Calculations on Li1 O8 Sb3 (space group C2/m, monoclinic) with r²SCAN (remark: doubtful) yield a hole conductivity effective mass (directional harmonic mean) of 1.717 m_e.
With r²SCAN, we obtain for Ga2 N7 Sc3 Y2 (space group R3m, rhombohedral) a hole conductivity effective mass (directional harmonic mean) of 0.600 m_e.